Calculated properties

According to binary-encounter-Bethe (BEB) theory on Hartree-Fock orbitals with an ωB97M-V threshold, gaseous MgCp(CF3) (name: (cyclopentadienyl)(trifluoromethyl)magnesium) (remark: not checked against measurements) has an electron-impact ionization rate coefficient (Maxwellian electrons, kT = 2 eV) of 4.2e-16 m³/s, an electron-impact ionization rate coefficient (Maxwellian electrons, kT = 3 eV) of 3.1e-15 m³/s, an electron-impact ionization rate coefficient (Maxwellian electrons, kT = 5 eV) of 1.9e-14 m³/s and an electron-impact ionization rate coefficient (Maxwellian electrons, kT = 10 eV) of 1e-13 m³/s.
According to binary-encounter-Bethe (BEB) theory on G0W0 levels//ωB97X-D3(BJ), gaseous WHF (name: fluorohydridotungsten) (remark: not checked against measurements) has an electron-impact ionization rate coefficient (Maxwellian electrons, kT = 2 eV) of 4.7e-16 m³/s, an electron-impact ionization rate coefficient (Maxwellian electrons, kT = 3 eV) of 3e-15 m³/s, an electron-impact ionization rate coefficient (Maxwellian electrons, kT = 5 eV) of 1.5e-14 m³/s and an electron-impact ionization rate coefficient (Maxwellian electrons, kT = 10 eV) of 6.5e-14 m³/s.
At the binary-encounter-Bethe (BEB) theory on G0W0 levels//ωB97X-D3(BJ) level, gaseous BMe2(NH3) (name: amminedimethylboron) (remark: not checked against measurements) shows an electron-impact ionization rate coefficient (Maxwellian electrons, kT = 2 eV) of 1.9e-15 m³/s, an electron-impact ionization rate coefficient (Maxwellian electrons, kT = 3 eV) of 7.3e-15 m³/s, an electron-impact ionization rate coefficient (Maxwellian electrons, kT = 5 eV) of 2.9e-14 m³/s and an electron-impact ionization rate coefficient (Maxwellian electrons, kT = 10 eV) of 1.1e-13 m³/s.
At the binary-encounter-Bethe (BEB) theory on G0W0 levels//ωB97X-D3(BJ) level, gaseous P(NHMe)3 (name: tris(methylamino)phosphine) (remark: not checked against measurements) shows an electron-impact ionization rate coefficient (Maxwellian electrons, kT = 2 eV) of 8.6e-16 m³/s, an electron-impact ionization rate coefficient (Maxwellian electrons, kT = 3 eV) of 5.6e-15 m³/s, an electron-impact ionization rate coefficient (Maxwellian electrons, kT = 5 eV) of 3.2e-14 m³/s and an electron-impact ionization rate coefficient (Maxwellian electrons, kT = 10 eV) of 1.5e-13 m³/s.
At the binary-encounter-Bethe (BEB) theory on G0W0 levels//ωB97X-D3(BJ) level, gaseous Zr(vinyl)(NMe2)3 (name: tris(dimethylamido)(vinyl)zirconium) (remark: not checked against measurements) shows an electron-impact ionization rate coefficient (Maxwellian electrons, kT = 2 eV) of 1.7e-15 m³/s, an electron-impact ionization rate coefficient (Maxwellian electrons, kT = 3 eV) of 1.1e-14 m³/s, an electron-impact ionization rate coefficient (Maxwellian electrons, kT = 5 eV) of 5.9e-14 m³/s and an electron-impact ionization rate coefficient (Maxwellian electrons, kT = 10 eV) of 2.8e-13 m³/s.
According to binary-encounter-Bethe (BEB) theory on G0W0 levels//ωB97X-D3(BJ), gaseous Ga(NH2)2 (name: diamidogallium) (remark: not checked against measurements) has an electron-impact ionization rate coefficient (Maxwellian electrons, kT = 2 eV) of 4.7e-16 m³/s, an electron-impact ionization rate coefficient (Maxwellian electrons, kT = 3 eV) of 2.9e-15 m³/s, an electron-impact ionization rate coefficient (Maxwellian electrons, kT = 5 eV) of 1.5e-14 m³/s and an electron-impact ionization rate coefficient (Maxwellian electrons, kT = 10 eV) of 6.9e-14 m³/s.
According to binary-encounter-Bethe (BEB) theory on G0W0 levels//ωB97X-D3(BJ), gaseous OsOF3 (name: trifluorooxoosmium) (remark: not checked against measurements) has an electron-impact ionization rate coefficient (Maxwellian electrons, kT = 2 eV) of 6.3e-17 m³/s, an electron-impact ionization rate coefficient (Maxwellian electrons, kT = 3 eV) of 7.4e-16 m³/s, an electron-impact ionization rate coefficient (Maxwellian electrons, kT = 5 eV) of 6.7e-15 m³/s and an electron-impact ionization rate coefficient (Maxwellian electrons, kT = 10 eV) of 4.6e-14 m³/s.
According to binary-encounter-Bethe (BEB) theory on G0W0 levels//ωB97X-D3(BJ), gaseous hmds (name: bis(trimethylsilyl)aminyl radical) (remark: not checked against measurements) has an electron-impact ionization rate coefficient (Maxwellian electrons, kT = 2 eV) of 5.9e-16 m³/s, an electron-impact ionization rate coefficient (Maxwellian electrons, kT = 3 eV) of 5.3e-15 m³/s, an electron-impact ionization rate coefficient (Maxwellian electrons, kT = 5 eV) of 3.7e-14 m³/s and an electron-impact ionization rate coefficient (Maxwellian electrons, kT = 10 eV) of 2e-13 m³/s.